formula; system; theory; remark; E_seg at the most stable segregation site, relative to a substitutional site in bulk NiAl (negative if bound) [eV]
Zr_Al at the Σ5 (310)[001] STGB of CsCl-type NiAl; one solute atom per 0.78 nm²; RPBE; not checked against measurements; -0.82